Within rev-vdW-DF2, the band of the antisymmetric N-H stretch of NH2 bonded to Ge (one mode per cell) at the reacting site after the step NH3(g) → NH2* + H* (at the two atoms of one dimer (bare Ge and bare Ge)) on Si(001)-(2×1) slab with the remaining surface sites passivated by hydrogen (2.4 nm² cell) (remark: the product may have lower forms) is found to have a mean length of the bonds involved in the stretch of 1.024 angstrom. the gas-phase ion-pair formation e⁻ + InHBr → InH⁺ + Br⁻ + e⁻ was studied in PBE0-D3(BJ)//ωB97X-D3(BJ) (remark: not checked against measurements), where its thermochemical threshold Eth(0 K) equals 6.97 eV. The reaction Si-O + H2O → Si-OH + H-O of one molecule with one Si-O bond in organosilicate glass (SiCOH) with two methyl groups to three Si (modelled as Si27C18O45H54) (at one 1.63 Å bond picked for a low transition state, with the attacked Si bonded to 4 O, and the leaving O to 2 Si at an angle of 126° to the bond) was studied in r²SCAN on r²SCAN+rVV10 geometries (remark: the same calculation in r2SCAN+rVV10 missed its lab check on reaction energies; the glass is a bond-switching model), where its ΔEr with respect to the isolated gas molecule and the empty glass host (exothermic if < 0) equals -0.23 eV. Within HSE06 (relaxed in HSE06), the fluorine-on-oxygen substitutional defect in InGaZnO4 (amorphous, low density, 5.24 g/cm³) (at an O site originally bonded to Ga at 1.86 Å, Ga at 1.90 Å, Zn at 2.03 Å, Zn at 2.27 Å, Fermi level at the conduction band minimum, against ½F2 and ½O2) (remark: a learned potential made the glass; not checked against measurements; one site in one model) is found to have an energy of formation for charge state +1 of -0.10 eV. wurtzite Al0.75Sc0.25N co-doped with Mg (2.08% of cation sites) and Hf (2.08% of cation sites) (stress-free, one quasi-random Al34Sc12HfMgN48 cell, single domain) was studied in DFT-LDA (remark: not checked against measurements), where its stiffness matrix element C11 equals 318 GPa, its stiffness matrix element C12 equals 154 GPa, its stiffness matrix element C13 equals 137 GPa, its stiffness matrix element C33 equals 222 GPa and its stiffness matrix element C44 equals 100 GPa. Within LAK on r²SCAN geometries, a Ga atom (bonded to 5 O; to 4 O without the defect; 2.68 Å from the defect) at an O vacancy (charge +2; the missing O was bonded to 1 In, 1 Ga and 2 Zn; nearest metals Zn at 1.8 Å, In at 2.1 Å, Zn at 2.5 Å, Ga at 2.7 Å and Zn at 3.1 Å) in amorphous In-Ga-Zn oxide (In:Ga:Zn = 2:1:3) (remark: such values missed their lab check; a learned potential made the glass; includes a lasting rearrangement of the glass) is found to have a C_Q (e²qQ/h) of ⁷¹Ga of 24.2 MHz. Within ωB97M-V//ωB97X-D3(BJ), F atom elimination from BHF upon gas-phase electron capture to leave the BH⁻ anion (remark: not checked against measurements) is found to have a thermochemical threshold Eth(0 K) of 6.15 eV. Within PW6B95-D3(BJ)//ωB97X-D3(BJ), the reactant complex of the gas-phase abstraction IrCl(CO)3 + H → Ir(CO)3 + HCl (doublet) (remark: not checked against measurements; strong spin-orbit coupling is left out) is found to have an enthalpy at 298 K with respect to the infinitely separated reactants of -144.8 kJ mol⁻¹. Within RPBE-D3//r²SCAN+rVV10, MgCp2 adsorbed on a free monolayer of MoS2, with one top S in 16 missing (coverage 0.72 per nm², intact) (remark: not checked against measurements) is found to have an E_ads (negative for stable adsorption) of -0.62 eV. Within HSE06 on r²SCAN geometries, Mg on In's site at the I2 stacking fault on (0001) in InN (P63mc) (charge -1) (remark: not checked against measurements) is found to have a dopant segregation energy at the site closest to the fault plane, taken from the side of the polar fault with the lower dopant energy, negative values meaning segregation is favored of 0.112 eV and a minimum segregation energy over sites near the planar fault, for the side of the polar fault on which the defect has the lower energy, negative if bound to the fault of 0.016 eV. Within transition-state theory on optB88-vdW//r²SCAN+rVV10, the reaction O-[C4H12NSi]* + Ru(EtCp)(NC4H4) → O-Ru(NC4H4)* + [C4H12NSi]EtCp (Ru(EtCp)(NC4H4) = (ethylcyclopentadienyl)(pyrrolyl)ruthenium) at a full inhibitor layer of bis(dimethylamino)dimethylsilane (bound by SiMe2(NMe2)2 + H* → SiC4H12N* + C2H7N; 0.7 per nm²) on SiOCH model surface of methylated a-SiO2 (2.8 Si-CH3/nm², 1.4 OH/nm²) (1.45 nm² cell, gas at 10 Pa) (remark: not checked against measurements; a higher saddle may lie on the way; no saddle was found; one patch of a glass that a learned potential made; the products lie above the transition state; the slab may have a lower form; with estimated vibrations) is found to have a log₁₀ of the net reaction rate per surface site (s⁻¹) at 150 °C, side reactions ignored of -38.8, a log₁₀ of the net reaction rate per surface site (s⁻¹) at 250 °C, side reactions ignored of -30.4 and a log₁₀ of the net reaction rate per surface site (s⁻¹) at 350 °C, side reactions ignored of -24.8. Within rev-vdW-DF2, a single Ag-for-Ta substitution 3.3 Å under the terminating Si plane of TaSi2(10-12) is found to have a vertical position of Ag above the clean surface's outermost atoms of -3.40 angstrom, a shift of Ag from its lattice site of 0.11 angstrom, a distance between Ag and the closest Si atom of 2.58 angstrom, a Bader effective charge of Ag of -0.29 e and a max. host atom displacement of 0.15 angstrom. Within RPBE//rev-vdW-DF2, the surface reaction SiICH3(a) → SiCH3(a) + I(a) on the Si termination of TiSi(210) (unit cell axes b < c < a) (remark: not checked against measurements) is found to have an energy change of the surface reaction, each species adsorbed on its own of 0.38 eV. Rh/Rh(111), single adatom at a B-type step with alternating Rh and In edge atoms was studied in transition-state theory on RPBE with PBEsol's prefactor (remark: the same calculation in r2SCAN+rVV10 missed its lab check on barriers; the adatom is metastable, as it's lower once it enters or rearranges the surface; the added element's arrangement is assumed; the prefactor is assumed, and may be tenfold off), where its frequency per pathway of exchange descent at the step edge at 25 °C equals 1.6e+09 s⁻¹, its frequency per pathway of exchange descent at the step edge at 100 °C equals 6.7e+09 s⁻¹, its frequency per pathway of exchange descent at the step edge at 250 °C equals 3.5e+10 s⁻¹ and its frequency per pathway of exchange descent at the step edge at 400 °C equals 8.8e+10 s⁻¹. Within harmonic transition-state theory on optB88-vdW//rev-vdW-DF2, the reaction AlH(hfac)* → Al(hfac)* + H* on Ru(0001) (hfac: hexafluoroacetylacetonate) (remark: the same calculation in rev-vdW-DF2 missed its lab check on barriers) is found to have a log10 k_fwd (s⁻¹) at 200 °C of 12.5, a log10 k_fwd (s⁻¹) at 300 °C of 12.6, a log10 k_fwd (s⁻¹) at 400 °C of 12.7 and a log10 kb (s⁻¹ per site, unit coverages) at 300 °C of 10.8. a vacuum-separated Hf0.5Zr0.5O2 (010) slab containing 6 cation planes and constructed from the antipolar orthorhombic structure (space group Pbca) (indexed on a 10.0 × 5.2 × 5.1 Å cell, Hf and Zr in alternate planes, at -1.5% biaxial strain, bare) was studied in one-shot HSE06 on r²SCAN+rVV10 orbitals and geometries (remark: not checked against measurements; the k-mesh can miss a band edge), where its surface ionization potential on the side where the vacuum level lies higher equals 8.37 eV, its ionisation energy I measured to the lower of the slab's two vacuum levels equals 8.16 eV, its electron affinity of the surface with the higher vacuum level equals 3.61 eV, its depth of the conduction band minimum below the lower of the two surface vacuum levels equals 3.40 eV and its calculated band gap Eg (counting any surface states) equals 4.76 eV. the gas-phase oxidative addition WCp2 + NH3 → WH(NH2)Cp2 was studied in ωB97X-D3(BJ), where its d(N–H) of the broken bond in the product equals 2.41 angstrom, its Mayer bond order of the broken N-H bond in the product equals 0.00, its newly formed W–N bond distance in the product equals 2.06 angstrom, its BO_Mayer(W–N) of the new bond in the product equals 1.05, its newly formed W–H bond distance in the product equals 1.70 angstrom and its BO_Mayer(W–H) of the new bond in the product equals 0.89. Within r²SCAN, Nb2SnC MAX phase (remark: not checked against measurements) is found to have a C p-orbital share of the PDOS at EF of 6 %. a vacancy of N in free-standing monolayer ZrNCl (β) was studied in r²SCAN+rVV10 + spin-orbit coupling (remark: a shallow level, mostly set by the cell's size; depends on the cell's size; such values missed their lab check), where its charge-state transition level (1+/0) referenced to the VBM equals 1.87 eV, its charge-state transition level (1+/0) under the CBM equals 0.32 eV and its absolute (+1/0) transition level (vacuum level = 0) equals -5.07 eV. Within PBE0-D4//rev-vdW-DF2, gaseous AlC6H13O3 in the saturated vapor over solid Al2(C4H7O3)2(Me)4 (C4H7O3 has SMILES COC(=O)C(C)[O-]) (molecular crystal, space group P21/c, 2 formula units per primitive cell, hypothetical packing copied from the Ga analogue) (remark: the same calculation in rev-vdW-DF2 missed its lab check on differences between like compounds; melting and decomposition are ignored; this method overstates metal-organics' vapor pressures, on average over tenfold) is found to have an amount fraction at the temperature at which the equilibrium vapour pressure is 1 Torr of 0.0028. Within PW6B95-D3(BJ)//ωB97X-D3(BJ), the bimolecular gas-phase insertion step SiCl2 + SiH3N(CH3)2 → CH3N(CH3)SiH2SiHCl2 is found to have an enthalpy of reaction at 298 K of -139.0 kJ mol⁻¹. Within ωB97M-V/SMD//B3LYP-D4 with 12 explicit outer waters, the binding of the C2H3O2⁻ anion to [Co(H2O)6]²⁺ yielding [Co(C2H3O2)(H2O)5]⁺ + H2O in water (ligand, in any protonation state: acetate) (remark: this method missed its lab check; the method's mean absolute error on like measurements is 1.8 log units) is found to have a common logarithm of the equilibrium binding constant at 25 °C of 2.6 and a standard-state reaction Gibbs free energy (25 °C) of -14.9 kJ mol⁻¹. Within HISS, a Si vacancy with added 2 H near the interface of SiO2 on the polar faces of 4H-SiC (3.2 Å into the 4H-SiC from interface 1, the Si face, (0001), of 4H-SiC against SiO2) (remark: one site in one model; shallow levels aren't counted; a broken-symmetry spin state) is found to have a stable charge state q at EF = EV (4H-SiC) of 0.00 e and a lowest-formation-energy charge state at the 4H-SiC conduction band minimum of -2 e. SiHCH2CHCH2* ⟶ SiCH2CHCH2* + H* at the Si-terminated (011) facet of RhSi (MnP structure type, lattice constants b < a < c) was studied in rev-vdW-DF2 (remark: this method missed its lab check; the saddle has no imaginary mode on a rigid slab), where its forward activation barrier from the adsorbed reactant equals 0.46 eV.